α-cristobalite SiO2(101) with 4.9 single silanols per nm², band of the torsion of OH bonded to Si (mixed with the C-O stretch of O bonded to Al and C; Al-O stretch of O bonded to Al and C; the higher in wavenumber of 2 such; one mode per cell) at the reacting site after the step O-SiMe3* + AlMe2(OiPr) → O-AlMe(OiPr)* + SiMe4 (earlier: SiMe3(NMe2) binds at O-H and loses NMe2 as HNMe2), 1.6 nm² cell by r2SCAN+rVV10 (remark: such values missed their lab check in r2SCAN+rVV10; the product may have lower forms) => harmonic wavenumber 1044 1/cm